Within HSE06 with spin-orbit coupling where it matters, over all directions, Ga12SrO19 magnetoplumbite is found to have a CBM effective mass of 0.29 mₑ.

Within r2SCAN meta-GGA, tetragonal CoHoC [P42/mmc, no. 131] is found to have a G-modulus of 69 GPa and a modulus of elasticity of 178 GPa.

Within r2SCAN meta-GGA, tetragonal Li4OCl2 [I4/mmm, no. 139] is found to have an E_f of -2.02 eV atom⁻¹.

orthorhombic CdPbI4 [Pnma, no. 62] was studied in r2SCAN+rVV10, where its E_f equals -0.68 eV atom⁻¹.